Simulation summary

When YIrAl11 (space group C2/m, monoclinic) is calculated with DFT (r2SCAN), the electric field gradient V_zz at Y is -2.24 ×10²¹ V/m² and the yttrium electric field gradient (EFG) asymmetry parameter is 0.44.